DFT results

SevenNet-l3i5 (machine-learned potential) run on Ti4Ni4Ge2PtSi (space group Pm) finished: energy of mixing from Ti2Ni2GeSi and Ti2Ni2GePt in the Pmn21 structure = 9.552 meV/atom